First-principles data

rubidium cerium plutonium sulfide (Rb₄Ce₃PuS₈) (space group R-3m) was studied in r2SCAN+rVV10, where its mean atomic volume equals 29.3 Å3/atom.
C₁₁H₁₁NO₅Zn (space group P-1) was studied in r2SCAN+rVV10, where its hull distance equals 162 meV per atom, its atomisation energy per atom equals 4.97 eV atom⁻¹ and its mass density equals 1.76 g/cm^3.
Within r²SCAN, Hf3TiSb2 (space group Immm) is found to have a ΔH_f of -0.55 eV atom⁻¹.
KCu2H3P2O8F2 (space group C2/m) was studied in r²SCAN, where its ΔH_f equals -1.83 eV atom⁻¹.